## PdNa$_{2}$Se$_{2}$ (Cmc2$_{1}$), (100) slab, 5.5 Å slab
PBEsol results
surface energy per unit area: 0.86 J m⁻²

## BiCuBaAs (P4/nmm), neutral As-on-Cu antisite defect, 32 atoms per supercell
r²SCAN results
average outward breathing displacement of the defect's nearest neighbours: 0.103 Å
maximum host-atom displacement Δr$_{max}$: 0.120 Å

## TcRb$_{2}$Cl$_{2}$I$_{4}$ (C2/m), (110) slab, 6.1 Å slab
MACE-MPA-0 (machine-learned potential) results
surface energy per unit area: 0.02 J m⁻²

## NiZnAl4 (I41/amd), (110) surface, 4.1 Å film
HSE06 results
electronic density of states near the Fermi level (within about 0.2 eV): 0.429 states/eV per atom

## Ni$_{4}$ZrHf$_{2}$Si$_{4}$ (C2/m), neutral Si vacancy (6-fold site), 33 atoms per supercell
r²SCAN results
average outward breathing displacement of the defect's nearest neighbours: -0.005 Å
maximum host-atom displacement Δr$_{max}$: 0.259 Å

## Sn$_{3}$In$_{5}$ (P4/mmm), Pb substitutional on Sn (site 1 of 2), 16.7% Pb substitution
r2SCAN+SOC results
electronic density of states near the Fermi level (within about 0.4 eV): 0.471 states/eV per atom

## AuNb$_{2}$Ti$_{5}$ (I4/mmm), Zr substitutional on Ti (next to 8 Ti), 1 out of 20
PBEsol results
electronic density of states near the Fermi level (within about 0.4 eV): 1.472 states/eV per atom

## Cu$_{2}$C$_{3}$S$_{3}$ (P-1)
revTPSS results
remark: doubtful: the average over energy may be far from the value at the Fermi level itself, and can even change the other way
electronic density of states near the Fermi level (within about 0.4 eV): 0.215 states/eV per atom

## Ir$_{2}$YLaP$_{2}$O$_{2}$ (P4mm), S substitutional on P (site 1 of 2), 1 out of 8
HSE06 results
energy of substitution: 0.76 eV

## YNaRbCsCl$_{6}$ (F-43m)
LDA results
atomic volume: 27.7 Å³/atom

## ZnCuRhLa (R3m), (11-20) slab, 4.3 Å slab
PBEsol results
work function φ: 3.91 eV

## CrCaF$_{6}$ (R-3), neutral F vacancy, 32 atoms per supercell
HSE06 results
calculated HOMO-LUMO energy gap ΔE$_{HL}$: 1.029 eV
M$_{tot}$ per cell: 9 μB
largest atomic spin magnetic moment: 2.478 μB

## W2Mo2S5Te3 (P3m1), neutral O interstitial, 48-atom cell, from the pure elements
rVV10 results
remark: doubtful: the cells may differ in a second way, such as a distortion that only some of them made, so their differences needn't come from the stated change
ΔE$_{f}$: -1.33 eV

## ordered NbCoSi$_{0.25}$Ge$_{0.75}$ (P-43m)
r²SCAN results
Debye characteristic temperature from elastic data: 505.1 K

## InPd$_{2}$Hf, (110) film, approximately 10 Å thick, with Al on the outermost In sites
r²SCAN results
work function φ: 4.26 eV

## AuCsS (Cmcm), (010) slab, 8.4 Å slab
r²SCAN results
calculated min. direct gap: 2.082 eV